Calculated properties

[DFT (r2SCAN)] CrB-type BTa (remark: not checked against measurements): fraction of the Fermi surface area on open sheets = 100 %
[DFT (r2SCAN)] half-Heusler MgPtSb (remark: not checked against measurements): fraction of the Fermi surface area on open sheets = 93 %, fraction of the total Fermi surface area in closed hole pockets = 7 %
[DFT (r2SCAN)] V3B2 (P4/mbm) (remark: not checked against measurements): fraction of the Fermi surface area on open sheets = 79 %, fraction of the total Fermi surface area in closed hole pockets = 19 %
[DFT (r2SCAN)] MgCu2-type Al2Lu (remark: not checked against measurements): fraction of the Fermi surface area on open sheets = 87 %, fraction of the total Fermi surface area in closed hole pockets = 12 %
[DFT (r2SCAN)] nickeline (AsNi) (remark: not checked against measurements; the lattice has imaginary phonons at 295 K in one or more functionals): fraction of the Fermi surface area on open sheets = 69 %, fraction of the total Fermi surface area in closed hole pockets = 18 %, S_e,closed/S_FS (area ratio, closed electron pockets to total Fermi surface) = 14 %
[DFT (r2SCAN)] B2 ScRu (Pm-3m) (remark: not checked against measurements): fraction of the Fermi surface area on open sheets = 90 %, fraction of the total Fermi surface area in closed hole pockets = 10 %
[DFT (r2SCAN)] CaP2Pd2 (I4/mmm, no. 139) (remark: not checked against measurements): fraction of the Fermi surface area on open sheets = 100 %
[DFT (r2SCAN)] Ni2Ga3 (P-3m1) (remark: not checked against measurements): fraction of the Fermi surface area on open sheets = 75 %, fraction of the total Fermi surface area in closed hole pockets = 19 %, S_e,closed/S_FS (area ratio, closed electron pockets to total Fermi surface) = 6 %
[DFT (r2SCAN)] Li2Pt (P6/mmm, no. 191) (remark: not checked against measurements; the lattice has imaginary phonons at 295 K in one or more functionals): fraction of the Fermi surface area on open sheets = 95 %, S_e,closed/S_FS (area ratio, closed electron pockets to total Fermi surface) = 5 %
[DFT (r2SCAN)] L12 Rh3Ta (Pm-3m, no. 221) (remark: not checked against measurements): fraction of the total Fermi surface area in closed hole pockets = 54 %, S_e,closed/S_FS (area ratio, closed electron pockets to total Fermi surface) = 46 %
[DFT (r2SCAN)] S phase (Al2CuMg) (remark: not checked against measurements): fraction of the Fermi surface area on open sheets = 80 %, fraction of the total Fermi surface area in closed hole pockets = 20 %
[DFT (r2SCAN)] ZrNi2Si2 (I4/mmm) (remark: not checked against measurements): fraction of the Fermi surface area on open sheets = 90 %, fraction of the total Fermi surface area in closed hole pockets = 10 %
[DFT (r2SCAN)] L21 GeNi2Zn (remark: not checked against measurements): fraction of the Fermi surface area on open sheets = 86 %, fraction of the total Fermi surface area in closed hole pockets = 14 %
[DFT (r2SCAN)] SrNi2Ge (P63/mmc) (remark: not checked against measurements): fraction of the Fermi surface area on open sheets = 97 %, fraction of the total Fermi surface area in closed hole pockets = 3 %
[DFT (r2SCAN)] LiPt (P-6m2, no. 187) (remark: not checked against measurements): fraction of the Fermi surface area on open sheets = 80 %, S_e,closed/S_FS (area ratio, closed electron pockets to total Fermi surface) = 21 %
[DFT (r2SCAN)] CrB-type ScSi (Cmcm) (remark: not checked against measurements): fraction of the Fermi surface area on open sheets = 100 %
[DFT (r2SCAN)] Ni3Sn (P63/mmc, no. 194) (remark: not checked against measurements): fraction of the Fermi surface area on open sheets = 96 %, fraction of the total Fermi surface area in closed hole pockets = 2 %, S_e,closed/S_FS (area ratio, closed electron pockets to total Fermi surface) = 2 %